Calculated properties

compound	space group	case	theory	DOS within ~0.4 eV of E$_{F}$ [states/eV per atom]
TiVSi4	P21/m	-	GGA-PBEsol	0.495
WTaSe$_{4}$	No. 187	neutral W vacancy, 24-atom simulation cell	PBE+D3(BJ)	0.669